| compound | symmetry | theory | remark | highest zone-centre vibration of the computed cell [cm⁻¹] |
|---|---|---|---|---|
| Co<sub>4</sub>Ni<sub>2</sub>Pt<sub>3</sub> | C2/m | r2SCAN | doubtful: the result may have an error that comes from the set-up or the analysis | 283.3 |